ordered Zr0.75Ti0.25S2 [R-3m] | rVV10 (remark: without LO-TO splitting) | ω_max(Γ) 322 cm-1
Ag2AcScSe4 [P2/m] | GGA-PBEsol (remark: doubtful) | average high-frequency dielectric constant 10.94 | mean long-wavelength refractive index 3.308